Simulation summary

r2SCAN run on an O vacancy in amorphous InGaZnO4, 168-atom sample no. 6 (remark: a learned potential made the glass; not checked against measurements; the RPA puts such levels lower in energy) finished: EC − ε(+2/0) with each charge state at its lowest-energy site = -0.45 eV
HSE06 (relaxed in HSE06) run on interstitial O in amorphous Ga-Zn oxide (Ga:Zn = 5:1), at a site where it rests at charge 0 as a peroxide ion, with O bonded to Ga at 1.89 Å, and O bonded to Ga at 1.93 Å, Ga at 1.96 Å (remark: a learned potential made the glass; not checked against measurements, and a related check on crystals missed; one site in one model) finished: trap depth Ec − Et (0/-) = 0.75 eV, trap depth Ec − Et (-/2-) = 1.90 eV, trap level Et − Ev (0/2-) = 2.02 eV, trap level Et − Ev (0/-) = 2.59 eV, trap level Et − Ev (-/2-) = 1.45 eV